Crystal & System & Functional & Remark & Gibbs free energy of association of the separated reactants into the reactant complex at 25 °C [kJ/mol] & Gibbs energy of the transition state relative to the separated reactants (Si-O forms, H-O forms, Si-H breaks, O-O breaks and H transfer, 25 °C) [kJ/mol] & Gibbs energy ΔG of the post-reactive complex relative to the reactants at infinite separation (25 °C) [kJ/mol] \\
\hline
the aqueous oxidation of the Si-H bond of SiH2(SiH3)-H (a cluster model of silicon) by H2O2 with HCl & 3 further explicit waters, etchant at 1 mol/L, its parts already together, one-step oxidation & PBE0-D3(BJ)/SMD//B3LYP-D4 & this method missed its lab check & 29.7 & 121.4 & -401.5 \\